TlY3O6 (space group R-3) by DD-r²SCANH with spin-orbit coupling → calculated bandgap energy 4.59 eV
Y2CTe (space group P63/mmc) by r2SCAN → mean free path above which phonons carry half of the heat at room temperature (Boltzmann transport, r²SCAN) 16.3 nm, fractional four-phonon contribution to the inverse lifetime of heat-carrying phonons at room temperature from Boltzmann transport theory at the r2SCAN level 7.0 %
Sr7W4O19 (space group C2/m) by r²SCANh (remark: without LO-TO splitting) → highest-frequency Γ mode without LO–TO splitting 906 cm^-1
SiSeS (space group P21/c), temperature: 300 by HSE06+D3 → component of the lattice thermal conductivity tensor along c at room temperature (DFT-HSE06, BTE) 7.44 W m⁻¹ K⁻¹
TiP-type HfP (space group P63/mmc), (10-11) surface by r2SCAN → specific surface energy 1.66 J/m2
Sr5Ti5O13 (space group P-1), double counting: fixed, bands: r2scan, kelvin: 600 by r²SCAN+DMFT at 600 K with a fixed double counting, paramagnetic, with an assumed rate for phonons (remark: with mostly assumed scattering) → electrical resistivity ρ of the paramagnetic phase at 600 K from DMFT 239 μΩ·cm, thermopower S (DMFT, PM phase, 600 K) -38.1 μV K⁻¹
Ho2Pt6B (space group R-3m) by r2SCAN → heat of formation -1.09 eV/atom
iridium ditelluride (IrTe2) (space group C2/m) by r²SCAN, intrinsic part, bands filled at 300 K → r2SCAN spin Hall conductivity with spin polarization parallel to the spin current 46 ħ/e S/cm, intrinsic spin Hall conductivity calculated with r²SCAN 50 ħ/e S/cm
MnFe14Ga (space group Cmmm) by r²SCAN+DMFT at 600 K with a fixed double counting, paramagnetic, from the conductivity under 0.5 eV → ħω_p (DMFT, σ(ω) integrated from 0 to 0.5 eV) 4.88 eV
Sr6CdZr(BO3)6 (space group R-3), (01-12) surface by r2SCAN → specific surface energy 0.98 J/m2
AgInSiTe4 (space group I-4) by r²SCAN+rVV10 → shear modulus of elasticity 13 GPa, Young's modulus 34 GPa
HgCd2Se2S (space group Cmc21) by HSE06 → calculated smallest direct band-gap energy Eg,dir 1.20 eV
Li2Ni12Si7 (space group P-6) by r2SCAN → total magnetic moment per atom 0.00 μB/atom
thortveitite (scandium disilicate), (2 0 -1) surface by r2SCAN → specific surface energy 1.12 J/m2
La2GaAlO6 (space group R-3) by r2SCAN → total magnetic moment per atom 0.00 μB/atom
Ca3MnO4 (space group C2/m) by r²SCAN+U → phonon mean free path at 50% cumulative lattice thermal conductivity at room temperature (BTE, r2SCAN+U) 10.7 nm, r2SCAN+U BTE 4ph share of heat-carrying phonon scattering at room temperature 15.5 %
Ca4TeSe3 (space group R3m), (11-23) surface by r2SCAN → specific surface energy 0.51 J/m2
CuMg2AlSe4 (space group Pmn21), (0 1 0) surface by r2SCAN → specific surface energy 0.47 J/m2
SnGe2Si (space group I-42d) by HSE06 → heat of formation 0.04 eV/atom
Cr3BO6 (space group Pnma) by Boltzmann equation in the hybrid HSE06 (remark: without scattering by spins) → ratio of κL along the most conductive direction to that along the least conductive at room temperature (Boltzmann transport, HSE06) 1.08, smallest eigenvalue of the HSE06 κl tensor at room temperature 32.03 W m⁻¹ K⁻¹, orientationally averaged κph at room temperature from the BTE with HSE06 force constants 33.51 W m⁻¹ K⁻¹
MnFeAl (space group P4/nmm) by r²SCAN+rVV10 → maximum magnetic moment on an individual atom 3.50 μB, magnetisation μ0M 0.00 T, Fermi-level spin polarization magnitude 0.00 %, FM stabilisation energy against the most favourable competing order -4 meV per magnetic atom
Pb3Sb8 (space group R-3m), wavelength: 633, thickness: 10 by r²SCAN, for the best-conducting or the mean polarisation (remark: above a zero of ε1 at 0.14 eV that is too damped to count) → first plasmon energy Ep (best-conducting or mean polarisation) 14.73 eV
CdAl4Sb4S (space group R3m) by HSE06 → calculated bandgap energy 1.35 eV
La2CdIn5 (space group P4/mmm) by r²SCAN+rVV10 → D_calc 7.59 g/cm³, formation energy with respect to competing phases 22 meV atom⁻¹, cohesive energy (E_coh) 3.44 eV/atom, electronic density of states at the Fermi level N(EF) 0.48 per eV per atom
Lu2O2(CN2) (space group P-3m1), temperature: 300 by HSE06 → κL along the highest-κL direction (BTE, HSE06, 300 K) 6.84 W m⁻¹ K⁻¹, average lattice thermal conductivity without isotope scattering at room temperature from the Boltzmann transport equation using HSE06 6.39 W m⁻¹ K⁻¹, four-phonon scattering fraction for heat-carrying phonons at room temperature (BTE, HSE06) 13.8 %, κ-weighted median phonon MFP (HSE06, BTE, 300 K) 21.4 nm, lattice contribution to the a-axis thermal conductivity at room temperature (HSE06 + BTE) 6.84 W m⁻¹ K⁻¹, κL along b at room temperature (BTE, HSE06) 6.84 W m⁻¹ K⁻¹
Co (space group Im-3m), (321) surface by r2SCAN → work function 4.55 eV; vs expt.: Co (P63/mmc): work function 4.97 eV (measured in UHV)
Hf2O (space group Pnnm), (110) surface by r2SCAN → specific surface energy 1.99 J/m2
Ag3Hg (space group P63/mmc) by anisotropic Eliashberg theory in r²SCAN → Tc (anisotropic Eliashberg, r2SCAN) 0.0 K
K2CeMnO4 (space group P2/c) by r²SCAN+U → B0 83 GPa
CaCoSi2 (space group P21/m) by isotropic Eliashberg theory in r²SCAN → isotropic Eliashberg Tc (r2SCAN) 0.0 K
Cd4TeSeS2 (space group I-4) by r²SCAN+rVV10 → total magnetic moment per atom 0.00 μB/atom
InAsF6 (space group R-3) by r2SCAN → ion-clamped dielectric constant (r²SCAN) 2.68